[r2SCAN+rVV10] InCl (No. 63): D_calc = 4.44 g/cm^3, E_compound − E_competing phases = 7 meV per atom, cohesive energy = 2.98 eV/atom [lab value: density 4.07 g/cm³ (α (red, orthorhombic)); InCl (P213): cohesive energy 2.95 eV per atom]
[vdW-DF3-opt2] AgBiCl6 (C2): D_calc = 3.78 g/cm^3, E_compound − E_competing phases = 71 meV per atom
[GGA-PBE] Cu5Y2As5 (No. 139): volume = 17.1 Å³/atom
[r²SCAN] cubic perovskite RbMgF3 (Pm-3m): volume = 13.4 Å³/atom